Calculated properties

[GGA-PBEsol] Ge(100)-(2×1)-H phase with all dimers doubly occupied as H–Ge–Ge–H, band of the antisymmetric deformation of CH3 bonded to N (the lower in wavenumber of 2 such; 3 modes per cell) at the reacting site after the step Ge-H* + Hf(NEtMe)4 → Ge-Hf(NEtMe)3* + HNEtMe, 1.3 nm² cell (remark: not checked against measurements; the product may have lower forms; rough, from few k-points): IR band intensity per simulation cell (sum over both field directions parallel to the surface) = 80 km/mol